Simulation summary

According to r2SCAN+rVV10, BiAs (bismuth arsenide) [R-3m] has a shear modulus of 22 GPa and a Young's modulus of 55 GPa.

At the r2SCAN+rVV10 level, cubic CaAuBi shows a ΔH_f of -0.79 eV per atom.

According to DFT (r2SCAN), YCuZnAs2 [P3m1] has a ΔH_f of -0.82 eV per atom.

According to r2SCAN+U, the CuNiO2 (0 1 0) surface [Cmcm] has a surface energy per unit area of 0.94 J m⁻².